Calculated properties

gas-phase electron-impact dissociative ionization e + POCl2 → PCl2⁺ + O + 2e
functional: r²SCAN-D4//ωB97X-D3(BJ)
remark: not checked against measurements
thermochemical onset at 0 K: 13.70 eV

zincblende CdS, Mo interstitial
functional: HSE06
remark: a lower state may be missing; less sure for a partly filled d or f shell; a charge may not be stable; this method missed its lab check
trap level Et − Ev (4+/3+): 0.29 eV
trap depth Ec − Et (4+/3+): 1.81 eV

single Rh-for-Al substitution 4.4 Å under the mixed Al–Ir termination of IrAl(110)
functional: rev-vdW-DF2
remark: this method missed its lab check on pure metals
Rh_Al defect formation energy with chemical potentials from solid Rh and solid Al: 3.38 eV

α-quartz SiO2(0001) with 9.7 F per nm²
functional: HSE06//r²SCAN+rVV10
remark: this level lies at the slab's back; a thin slab's edges, which may be those of its other face
valence band maximum relative to vacuum: -10.29 eV

gas-phase dissociative ionization e⁻ + ZnHEt → ZnH⁺ + C2H5 + 2 e⁻
functional: ωB97M-V//ωB97X-D3(BJ)
remark: not checked against measurements
thermochemical onset at 0 K: 10.68 eV

gaseous In(NH2)3, name: triamidoindium
functional: ωB97M-V//ωB97X-D3(BJ)
N 2p contribution to the orbital from which the electron is removed in vertical ionisation: 97 %
rms radius of the orbital vacated by ionization without geometry relaxation: 2.0 Å

amorphous-phase InGaZnO4, O atom (bonded to 2 Ga and 1 Zn; 3.56 Å from the defect) at interstitial H (charge -1; as H on metal; nearest metals Ga at 1.7 Å, Zn at 1.8 Å, Ga at 2.9 Å, Zn at 2.9 Å and Ga at 3.2 Å)
functional: r2SCAN
remark: such values missed their lab check; a learned potential made the glass; usually not the lowest form at this charge
oxygen-17 quadrupolar coupling C_Q: 4.37 MHz
η (EFG): 0.70

β-Si3N4 [P63/m], Pt on Si's site, in its lowest form at each charge
functional: DD-r²SCAN
remark: the supercell may bias an open shell's anisotropy; not checked against measurements
lowest eigenvalue of the elastic dipole tensor in charge state -1, with the Fermi level at the VBM (positive for lattice expansion): -0.7 eV
middle eigenvalue of the elastic dipole tensor, charge state -1, EF at the valence band maximum (positive for lattice expansion): 14.4 eV
largest elastic dipole eigenvalue at charge -1, Fermi energy at the valence-band maximum (positive if the lattice expands): 26.0 eV